Computed values

r²SCAN run on amorphous Hf57Si43 oxynitride with 12% N (remark: a learned potential made the glass) finished: total dielectric constant (electronic + ionic) = 12.6
r2SCAN with HSE06's shift run on amorphous Hf33Al25La23Ti19 oxide (remark: a learned potential made the glass) finished: calculated E_g (Tauc) = 4.58 eV, n(633 nm) = 2.023
r2SCAN+rVV10 run on a-SiO2–Li2O (96.4 mol% SiO2, 3.6 mol% Li2O) (remark: a learned potential made the glass) finished: density = 2.231 g/cc, Young's modulus = 68.6 GPa, cation coordination number (mean) = 3.98, mean bond length = 1.646 angstrom, per-atom formation energy = -2.95 eV per atom
r2SCAN+rVV10 run on amorphous Sb35Ge8Se57 (remark: a learned potential made the glass) finished: density = 5.105 g/cc, Young's modulus = 20.4 GPa, mean coordination number ⟨r⟩ = 2.58, mean bond length = 2.602 angstrom, per-atom formation energy = -0.169 eV per atom
r2SCAN with HSE06's shift run on a-As40Ge30Se30 (remark: a learned potential made the glass) finished: n(1550 nm) = 3.554
r2SCAN+rVV10 run on a-Hf0.42Al0.29Zr0.2La0.09O1.48N0.22 (remark: a learned potential made the glass) finished: density = 6.821 g/cc, Young's modulus = 129 GPa, cation coordination number (mean) = 5.71, mean bond length = 2.094 angstrom, per-atom formation energy = -3.29 eV per atom
r²SCAN run on amorphous Hf67Zr25Al8 oxide (remark: a learned potential made the glass) finished: total dielectric constant (electronic + ionic) = 19.1
r2SCAN with HSE06's shift run on a-Si43Te57 (at.%) (remark: a learned potential made the glass) finished: n(1550 nm) = 2.974
r2SCAN+rVV10 run on a-SiO2–P2O5–Al2O3 (80.2 mol% SiO2, 13.8 mol% P2O5, 6 mol% Al2O3) (remark: a learned potential made the glass) finished: density = 2.319 g/cc, Young's modulus = 63.1 GPa, cation coordination number (mean) = 4.03, mean bond length = 1.614 angstrom, per-atom formation energy = -2.82 eV per atom
r²SCAN run on amorphous Si17As6Se57Te20 (remark: a learned potential made the glass) finished: total dielectric constant (electronic + ionic) = 10.3
r2SCAN with HSE06's shift run on a-As32Se68 (at.%) (remark: a learned potential made the glass) finished: n(1550 nm) = 2.792
r²SCAN run on a-As47S53 (at.%) (remark: a learned potential made the glass) finished: total dielectric constant (electronic + ionic) = 10.3
r2SCAN with HSE06's shift run on a-Ge26Se74 (at.%) (remark: a learned potential made the glass) finished: n(1550 nm) = 2.440
r²SCAN run on a-Ge22As27Se51 (at.%) (remark: a learned potential made the glass) finished: total dielectric constant (electronic + ionic) = 11.0
r2SCAN+rVV10 run on amorphous Hf44Zr40Y16 oxide (remark: a learned potential made the glass) finished: density = 7.243 g/cc, Young's modulus = 147 GPa, cation coordination number (mean) = 6.51, mean bond length = 2.151 angstrom, per-atom formation energy = -3.73 eV per atom
r2SCAN with HSE06's shift run on a-Ge6Sb16Te71S7 (at.%) (remark: a learned potential made the glass) finished: n(1550 nm) = 4.749
r2SCAN+rVV10 run on a-Sb30Te47Se23 (at.%) (remark: a learned potential made the glass) finished: density = 5.645 g/cc, Young's modulus = 20.2 GPa, mean coordination number ⟨r⟩ = 2.54, mean bond length = 2.797 angstrom, per-atom formation energy = -0.0410 eV per atom
r2SCAN with HSE06's shift run on amorphous Ge38Te46S16 (remark: a learned potential made the glass) finished: n(1550 nm) = 3.753
r²SCAN run on a-C25H44Si31 (density 2.086 g/cm³) (remark: a learned potential made the glass) finished: total dielectric constant (electronic + ionic) = 6.79
r²SCAN run on a-Nb2O5–La2O3 (70 mol% Nb2O5, 30 mol% La2O3) (remark: a learned potential made the glass) finished: total dielectric constant (electronic + ionic) = 21.4
r2SCAN with HSE06's shift run on a-Ge48Si16S36 (at.%) (remark: a learned potential made the glass) finished: n(1550 nm) = 3.668
r2SCAN with HSE06's shift run on a-Ge40Si21Se39 (at.%) (remark: a learned potential made the glass; this method failed a lab check: Tauc gap, between like materials) finished: calculated E_g (Tauc) = 1.04 eV
r²SCAN run on amorphous Al78Mg13P9 oxide (remark: a learned potential made the glass) finished: total dielectric constant (electronic + ionic) = 7.92
r2SCAN+rVV10 run on a-La2O3–SiO2 (80.2 mol% La2O3, 19.8 mol% SiO2) (remark: a learned potential made the glass) finished: density = 5.993 g/cc, Young's modulus = 76.4 GPa, cation coordination number (mean) = 6.27, mean bond length = 2.410 angstrom, per-atom formation energy = -3.62 eV per atom